Relaxed structures from a DFT study of the aqueous cleavage of the Ge-Ge bond of Ge(GeH3)(OH)2-GeH3 (a cluster model of germanium) by OH⁻; no further explicit waters

They can include metastable forms and fragments. Learned potentials proposed many of the starting structures.

The reactants' complex (3 Ge, 9 H and 3 O atoms, charge -1, singlet), relaxed in B3LYP-D4 in a continuum of water:
15
pbc="F F F"
O 0.079 1.813 -1.297
Ge -0.15 0.58 0.083
O -1.857 0.278 0.301
Ge 1.053 -1.443 -0.632
Ge 0.875 1.784 1.958
O -2.736 -1.769 -1.037
H -0.206 1.433 -2.143
H -1.96 -2.141 -1.483
H 0.984 -2.545 0.45
H 2.546 -1.156 -0.912
H 0.435 -2.024 -1.926
H 0.811 0.932 3.244
H 2.359 2.109 1.681
H 0.138 3.114 2.235
H -2.372 -0.966 -0.52

The products' complex (3 Ge, 9 H and 3 O atoms, charge -1, singlet), relaxed in B3LYP-D4 in a continuum of water:
15
pbc="F F F"
O -0.853 -1.366 1.595
Ge -1.615 -1.121 -0.067
O -2.164 0.64 -0.046
Ge 0.115 -1.382 -1.778
Ge 1.495 1.866 1.063
O -3.028 -2.093 -0.124
H 0.005 -0.917 1.659
H -1.404 1.244 -0.081
H -0.515 -1.282 -3.182
H 0.788 -2.763 -1.64
H 1.194 -0.291 -1.641
H 1.737 0.352 1.189
H 2.819 2.568 0.714
H 0.472 2.129 -0.056
H 0.954 2.417 2.393

An intermediate (3 Ge, 9 H and 3 O atoms, charge -1, singlet), relaxed in B3LYP-D4 in a continuum of water:
15
pbc="F F F"
O -1.836 -0.734 -0.074
Ge 0.051 -0.107 -0.4
O 1.836 0.581 -0.902
Ge -0.876 2.157 -0.505
Ge 0.895 -1.172 1.644
O 0.094 -1.152 -1.937
H -0.761 -1.607 -1.995
H 2.483 -0.141 -0.915
H -1.346 2.62 0.895
H -2.116 2.21 -1.427
H 0.127 3.216 -1.019
H 0.005 -2.345 2.124
H 0.961 -0.154 2.809
H 2.329 -1.725 1.455
H -1.847 -1.648 0.248

An intermediate (3 Ge, 9 H and 3 O atoms, charge -1, singlet), relaxed in B3LYP-D4 in a continuum of water:
15
pbc="F F F"
O -1.84 0.244 0.5
Ge -0.322 1.081 0.96
O -0.998 2.745 1.185
Ge 1.595 0.868 -0.525
Ge -0.785 -2.363 -1.37
O 0.166 0.495 2.607
H -1.623 -0.571 -0.039
H -0.312 3.376 1.455
H 2.649 1.9 -0.091
H 2.142 -0.56 -0.398
H 1.113 1.149 -1.954
H -0.026 -1.989 -2.731
H -1.588 -3.594 -2.012
H 0.411 -3.274 -0.815
H -0.581 0.491 3.228
